Computed values

At the r²SCAN+D3(BJ)-ATM level, the monoclinic In4AlGaAs6(010) surface (Cm) (18.9 Å thin film) shows an E_surf of 0.7 J/m2.